wurtzite ZnO with Ca on 25% of the cation sites, stress-free, one quasi-random Zn36Ca12O48 cell, single domain | hybrid DFT (HSE06) (remark: the same calculation in r2SCAN+rVV10 missed its lab check) | piezoelectric strain coefficient d33: 26.7 pm/V | piezoelectric strain coefficient d31: -11.1 pm/V | piezoelectric strain coefficient d15: -9.9 pm/V | substrate-clamped piezoelectric response d33,f along c: 11.50 pm/V
F-terminated amorphous SiO2 (4.1 F nm⁻²), reaction HfCp(NMe2)3 → Hf(C5H5)(NMe2)2* + NMe2* (opening one of the surface's Si-O bonds; HfCp(NMe2)3 = (cyclopentadienyl)tris(dimethylamido)hafnium), simulation cell cross-section 1.45 nm² | r2SCAN+rVV10 (remark: this method missed its lab check on barriers; one patch of a glass that a learned potential made; the slab has a lower form) | energy barrier with respect to the adsorbed state: 0.04 eV | E_TS − E(separated reactants): -0.85 eV
gas-phase reaction AsH2(NiPr2) → AsH2 + NiPr2 | r2SCAN-D4//PBE0-D3(BJ) (remark: not checked against measurements) | bond dissociation enthalpy (BDE) at 298 K: 186.8 kJ mol⁻¹
first transition state in the aqueous cleavage of the Al-O bond of Al(OH)2(H2O)-OAl(OH)2(H2O) (a cluster model of Al2O3) by acetic acid, 3 further explicit waters, etchant at 1 mol/L, a path on which the metal first binds the new group; at this point: Al-O forms and H transfer | ωB97M-V/SMD//B3LYP-D4 | WBI(Al–O_leaving): 0.58 | IAO-derived charge of the aluminum center: 1.49 e | IAO atomic charge on the departing O atom: -1.08 e | bond order (Wiberg) of the nascent Al–O bond: 0.16
amorphous phase of In-Ga-Zn-O with 2:1:2 cation stoichiometry, O atom (bonded to 1 In, 1 Ga and 2 Zn at 1.98 to 2.21 Å), no defects, quench #3 | r2SCAN with semicore states (remark: such values missed their lab check; a learned potential made the glass) | C_Q(¹⁷O): 1.64 MHz
first intermediate in the aqueous cleavage of the Si-Si bond of SiH(OH)2-SiH3 (a cluster model of silicon) by HF2⁻, 3 further explicit waters, etchant at 1 mol/L, associative path; at this point: adduct | ωB97M-V/SMD//B3LYP-D4 | Wiberg bond index of the Si–Si bond to the leaving group: 0.90 | IAO-derived charge of the silicon center: 1.27 e | IAO atomic charge on the departing Si atom: 0.27 e | bond order (Wiberg) of the new Si–F linkage: 0.43
c-Si, Re_i center, lowest-energy configuration for each charge state | DFT (r2SCAN) | isotropic elastic dipole in charge state -1 with the Fermi level at the VBM (positive for lattice expansion): -1.2 eV
amorphous Ga2O3 (a-Ga2O3), H atom (neighbours Ga at 1.75 Å (which has 4 O), Ga at 1.78 Å (4 O); nearest O at 2.38 and 2.69 Å) at an O vacancy holding one H (charge 0; as H on metal; the missing O was bonded to 3 Ga; nearest metals Ga at 1.9 Å, Ga at 2.0 Å, Ga at 3.0 Å, Ga at 3.0 Å and Ga at 3.0 Å) | LAK on r2SCAN geometries (remark: a learned potential made the glass; this form is never the stable one in HSE06) | N_s↑ − N_s↓ in the atom's PAW sphere: 0.003 electrons